Computed values

Crystal	Space group	System	Theory	Remark	Result
amorphous indium gallium zinc oxide with an atomic ratio of In:Ga:Zn = 2:1:2	-	O atom (bonded to 2 In and 2 Zn; 3.56 Å from the defect) at interstitial H (charge -1; as a hydroxyl; nearest metals Zn at 2.6 Å, In at 2.7 Å, In at 2.7 Å, Zn at 2.9 Å and In at 2.9 Å)	HSE06 on r2SCAN geometries	such values missed their lab check; a learned potential made the glass; it may ionize in a larger cell; metals trap two of the electrons, and in HSE06 such forms are almost never as stable as charge +1; the sign means little, as η is near 1	¹⁷O quadrupolar coupling constant C_Q -1.85 MHz
the reaction SiBrN(CH3)2* → SiN(CH3)2* + Br* on Si-terminated NbSi2(10-12)	-	-	harmonic transition-state theory on RPBE//rev-vdW-DF2	-	decadic logarithm of the forward rate coefficient in s⁻¹ at 200 °C 8.5; decadic logarithm of the forward rate coefficient in s⁻¹ at 300 °C 9.4; decadic logarithm of the forward rate coefficient in s⁻¹ at 400 °C 10.0; log10 k_b (s⁻¹ per site, unit coverages) at 300 °C 1.7
gas-phase protolysis Ru(C2H5)Cp(CO)2 + HI → RuCpI(CO)2 + C2H6	-	-	r2SCAN-D4//ωB97X-D3(BJ)	the same calculation in ωB97M-V missed its lab check on transition metals' reaction enthalpies	Δ_rH(298 K) -134.7 kJ mol⁻¹
isolated Pt⁰–Hg⁰ atom pair	-	lowest-energy spin-unrestricted solution found	scalar-relativistic PBE0	unlike r2SCAN's	N_α − N_β at R = 0.45 Å 2
2H-aluminum nitride	-	carbon substituting for aluminum (CAl), in the q = +1 charge state	r2SCAN	such values missed their lab check, which had only other elements	initial-state Al 2p core-level binding-energy shift relative to the perfect crystal, averaged over 6 atoms 3.0 Å from the defect center 0.62 eV; initial-state Al 2p core-level binding-energy shift relative to the perfect crystal, averaged over 6 atoms 3.1 Å from the defect center 0.69 eV
Pt(MeCp)Me3 adsorbed on chlorinated monoclinic HfO2(-111), with 2.3 terminal Cl and 6.9 bridging Cl per nm²	-	molecular adsorption, coverage 0.76 nm⁻²	r2SCAN+rVV10	-	min. nonbonded d(H···Cl), H in adsorbate, Cl in surface 2.87 angstrom; largest change in Pt–C bond distance upon adsorption -0.015 angstrom
gas-phase dissociation ZnEt(nBu) → ZnEt + nBu	-	-	r2SCAN-D4//ωB97X-D3(BJ)	not checked against measurements	bond dissociation energy at 0 K 2.63 eV
alpha-quartz SiO2	P3221	Pd on Si's site, net spin 2 μB at charge 0 and 1 μB at charge -1, in a metastable form at charge -1	r2SCAN	the spin is unsure; a lower state was found; such values missed their lab check	structural relaxation energy of the q = 0 state from the atomic positions of the q = -1 state 1.00 eV; Huang-Rhys parameter for charge state 0, from the relaxed geometry of charge state -1 35; ħΩ (charge 0, 0/-1 configuration coordinate) 21 meV; structural relaxation energy of the q = -1 state from the atomic positions of the q = 0 state 1.09 eV; Huang-Rhys parameter for charge state -1, from the relaxed geometry of charge state 0 32; ħΩ (charge -1, 0/-1 configuration coordinate) 25 meV
titanium	P63/mmc	manganese on a titanium site at an I2-type (0001) stacking fault	PBEsol on r2SCAN geometries	not checked against measurements	E_seg at the site nearest the fault plane, negative for binding -0.038 eV; segregation energy at the lowest-energy site near the fault (negative = bound) -0.097 eV
the reaction CH2C(O)CHC(CH2)O* → CH2C(O)CHC(CH)O* + H* on Rh(111) precovered with 6.0 CO per nm²	-	1.01 nm² cell	optB88-vdW//rev-vdW-DF2	the same calculation in rev-vdW-DF2 missed its lab check on clean surfaces' barriers	activation energy from the adsorbed reactant 1.25 eV; reverse E_a relative to isolated adsorbed products 0.61 eV; E_TS(covered) − E_TS(clean), both relative to the gas phase 0.33 eV
single Al adatom on monolayer MoS2 under 1.5% of biaxial tension	-	-	r2SCAN+rVV10	may depend on the cell and k-mesh	minimum adatom–S distance at the TS of the lowest-barrier hop 2.53 angstrom; height above the topmost atom of the clean surface at the saddle point of the lowest-barrier hop 1.90 angstrom; Bader charge at the saddle point of the lowest-barrier hop 0.96 e; magnitude of the adatom's Hirshfeld spin moment at the transition state of the lowest-barrier hop 0.01 μB
surface reaction SiHBr(a) → SiBr(a) + H(a) on the Si termination of TiSi(210) (unit cell axes b < c < a)	-	-	rev-vdW-DF2	-	silicon-hydrogen distance in the activated complex (bond being broken) 2.10 angstrom; TS imaginary mode frequency with a frozen slab (absolute value) 705 1/cm; q_Bader(ads) at the TS -0.70 e; zero-point energy correction to the forward activation energy -0.09 eV